{"formula": "monoclinic HfO₂(-111), bare", "case": "reaction MgCp2 → Mg(C5H5)* + C5H5* (dissociative adsorption), 1.31 nm² cell", "xc": "HSE06-D3(BJ)//r2SCAN+rVV10", "computed gap between the highest occupied and lowest unoccupied levels of the unreacted thin slab (surface states included) [eV]": 5.62, "energy of the slab's highest occupied state with respect to vacuum prior to reaction [eV]": -7.55, "position of the initial slab's lowest empty electronic state relative to E_vac [eV]": -1.94, "computed band gap of the thin slab with adsorbed products (surface states included) [eV]": 3.95}
{"formula": "Ge(110), with one H on each top Ge atom", "case": "etch step (*Ge)(*GeH)2Ge(OH) + H2O(g) → (*Ge)(*GeH)Ge(OH)2 + *GeH2 (H2O breaking the Ge-Ge chain bond), 1.36 nm² cell", "xc": "r2SCAN+rVV10", "remark": "its k-points omit Γ, so the gap may be too wide", "computed gap between the highest occupied and lowest unoccupied levels of the thin slab before reaction, including surface states [eV]": 2.12, "computed transition-state bandgap of the thin slab with surface states [eV]": 2.02, "computed thin-slab band gap including surface states with the products adsorbed [eV]": 2.05}
{"formula": "α-cristobalite SiO2(101) with 4.9 NH2 per nm²", "case": "etch step (*O)3Si(NH2) + HF(g) + NH3(g) → (*O)3SiF + NH3(g) + NH3(g) (HF replacing NH2, with NH3 as the proton's relay), 1.63 nm² cell", "xc": "HSE06-D3(BJ)//r2SCAN+rVV10", "remark": "the surface is metastable, as it has a lower form", "computed gap between the highest occupied and lowest unoccupied levels of the thin slab before reaction, including surface states [eV]": 6.05, "energy of the highest occupied state of the initial slab, referenced to vacuum [eV]": -6.70, "lowest unoccupied orbital energy of the initial slab on the absolute vacuum scale [eV]": -0.64, "computed post-step slab gap (thin slab, incl. surface states, free of gaseous products) [eV]": 5.91, "position of the slab's highest occupied electronic level after the step and loss of any gaseous product (vacuum level set to zero) [eV]": -6.61, "vacuum-aligned lowest unoccupied level of the product slab, free of gaseous products [eV]": -0.70}
{"formula": "clean mixed-dimer GaP(001)-2×4", "case": "reaction Si2H6(g) → SiH3* + SiH3* (dissociative adsorption; SiH3 goes to the Ga atom and SiH3 to the P atom) at the two atoms of one dimer (bare Ga and bare P), 2.36 nm² cell", "xc": "HSE06-D3(BJ)//r2SCAN+rVV10", "remark": "its k-points omit Γ, so the gap may be too wide; the path's product lies well above the lowest", "computed band gap of the thin slab with adsorbed products (surface states included) [eV]": 1.91}
{"formula": "amorphous Si3N4 with 4.3 NH2 and 4.3 NH per nm²", "case": "etch step (*N)2(*NH)SiF + H2O(g) → (*N)2SiF(OH)···*NH2 (H2O adding across the Si-N back bond (to *NH)), at the Si that starts bonded to F at 1.61, N at 1.70, N at 1.78 and N at 1.82 Å, 1.16 nm² cell", "xc": "r2SCAN+rVV10", "remark": "one patch of a glass that a learned potential made; one site of one small amorphous model; the surface is metastable, as it has a lower form", "computed gap between the highest occupied and lowest unoccupied levels of the thin slab before reaction, including surface states [eV]": 3.86, "computed transition-state bandgap of the thin slab with surface states [eV]": 3.89}
{"formula": "pristine (1-102) facet of α-Al₂O₃", "case": "etch step *Al + *OH + HCl(g) → *Al-Cl + H2O(g) (HCl turning OH into H2O; once the site has reacted with 1 HCl), 1.22 nm² cell", "xc": "HSE06-D3(BJ)//r2SCAN+rVV10", "remark": "the saddle covers only a later part of the step", "computed transition-state bandgap of the thin slab with surface states [eV]": 5.56}
{"formula": "Si(110):H (1 H per top Si)", "case": "etch step (*Si)(*SiH)SiF2 + H2O2(g) → (*SiH)SiF2(OH) + *Si(OH) (H2O2 breaking the Si-Si back bond; once the site has reacted with 1 HF), 1.25 nm² cell", "xc": "HSE06-D3(BJ)//r2SCAN+rVV10", "remark": "its k-points omit Γ, so the gap may be too wide", "computed gap between the highest occupied and lowest unoccupied levels of the thin slab before reaction, including surface states [eV]": 2.49, "energy of the highest occupied state of the initial slab, referenced to vacuum [eV]": -5.75, "lowest unoccupied orbital energy of the initial slab on the absolute vacuum scale [eV]": -3.26, "computed post-step slab gap (thin slab, incl. surface states, free of gaseous products) [eV]": 2.52, "position of the slab's highest occupied electronic level after the step and loss of any gaseous product (vacuum level set to zero) [eV]": -5.68, "vacuum-aligned lowest unoccupied level of the product slab, free of gaseous products [eV]": -3.15}
{"formula": "amorphous Si₂N₂O terminated with 1.7 NH₂, 3.4 OH and 3.4 NH groups per nm²", "case": "etch step (*O)SiF3 + HF(g) → *OH + SiF4(g) (HF breaking the last Si-O back bond, with a neighbouring group of the surface as the proton's relay; once the site has reacted with 2 HF; the site also has a dative bond to *NH2), at the Si that starts bonded to F at 1.64, F at 1.64, F at 1.67, N at 1.74 and O at 1.77 Å, whose 1.77 Å bond breaks, 1.18 nm² cell", "xc": "HSE06-D3(BJ)//r2SCAN+rVV10", "remark": "its edge-sharing tetrahedra may be unusually reactive; one patch of a glass that a learned potential made; one site of one small amorphous model; other bonds change too; the reference surface relaxed to a lower form; the surface is metastable, as it has a lower form", "computed post-step slab gap (thin slab, incl. surface states, free of gaseous products) [eV]": 4.84, "position of the slab's highest occupied electronic level after the step and loss of any gaseous product (vacuum level set to zero) [eV]": -5.65, "vacuum-aligned lowest unoccupied level of the product slab, free of gaseous products [eV]": -0.81}
{"formula": "Si0.5Ge0.5(100)-(2×1), with one Cl on each dimer atom", "case": "etch step (*Si)2SiCl2 + HCl(g) → (*Si)SiCl3 + *SiH (HCl breaking the Si-Si back bond; once the site has reacted with 1 HCl), at the Si that starts bonded to Cl at 2.06, Cl at 2.07, Si at 2.36 and Si at 2.38 Å, whose 2.38 Å bond breaks, 1.22 nm² cell", "xc": "HSE06-D3(BJ)//r2SCAN+rVV10", "remark": "includes the strain of a crowded layer; its k-points omit Γ, so the gap may be too wide; one random arrangement of the alloy", "computed gap between the highest occupied and lowest unoccupied levels of the thin slab before reaction, including surface states [eV]": 1.94, "energy of the highest occupied state of the initial slab, referenced to vacuum [eV]": -6.59, "lowest unoccupied orbital energy of the initial slab on the absolute vacuum scale [eV]": -4.65}
{"formula": "clean AlN(11-20)", "case": "reaction Zn(C2H5)2(g) → ZnC2H5* + C2H5* (dissociative adsorption; ZnC2H5 goes to the N atom and C2H5 to the Al atom) at two bonded surface atoms (bare Al and bare N), 1.07 nm² cell", "xc": "HSE06-D3(BJ)//r2SCAN+rVV10", "remark": "its k-points omit Γ, so the gap may be too wide; the path is probably at a poor site", "computed band gap of the thin slab with adsorbed products (surface states included) [eV]": 3.88}